DFT results

Calculations on Al2NP (space group R3m) with PBE+D3 yield a lowest optical phonon at the zone centre (negative if imaginary) of 154.7 cm⁻¹.

Calculations on rhombohedral Ba-Tl-Cd-Sn compound Ba4TlCdSn2 (space group R-3m) (lattice parameters set to Ba4HgCdSn2 values) with SevenNet-0 (machine-learned potential) yield a lowest optical phonon at the zone centre (negative if imaginary) of 14.65 cm⁻¹.

With DFT-PBEsol, we obtain for Sr2HfTiO6 (space group Amm2) a lowest optical phonon at the zone centre (negative if imaginary) of 72.87 cm⁻¹.

With AM05, we obtain for a 2D form of MoSeTe (+2.4% in-plane biaxial strain) a lowest optical phonon at the zone centre (negative if imaginary) of 132.4 cm⁻¹.